r²SCAN ΔSCF on r²SCAN+rVV10 geometries predicts that a surface Ga atom (bonded to 3 N and Cl; 2.1 Å below the surface's top heavy atom; one of 12 alike) of Cl/GaN(0001) at θ = 0.75 Cl per surface Ga (remark: its lab check passed, but had no case like this; the slab has an unscreened polarization field) has a final-state (screening) part of the Ga 2p3/2 shift (relative to the substrate's own line) of 0.17 eV.